Calculated properties

## CaGe(PO4)2 in C2/m
r2SCAN results
remark: without LO-TO splitting
maximum zone-center phonon frequency (no LO-TO splitting): 1222 cm-1

## Rb3TlCl6 in P21/c
r2SCAN and r2SCAN+rVV10 results
highest polar longitudinal optical phonon frequency: 271 cm-1

## CaIn2P2 in R-3m, evaluated at temperature T = 600 K
r2SCAN+rVV10 results
lattice thermal conductivity (kL): 3.5 W/m·K
kL (no isotope scattering): 3.5 W/m·K
lattice thermal conductivity at a grain size of 100 nm: 2.2 W/m·K
lattice heat diffusivity: 2.1 mm²/s
isochoric heat capacity Cv: 1.65 MJ/(m³ K)
heat-capacity-weighted anharmonic linewidth-to-frequency ratio in percent: 3.4

## Li2BaSiS4 in I-42m, evaluated at temperature T = 300 K
r2SCAN results
a-axis lattice thermal conductivity: 3.3 W/m·K
lattice thermal conductivity along the b axis: 3.3 W/m·K
κL along c: 3.0 W/m·K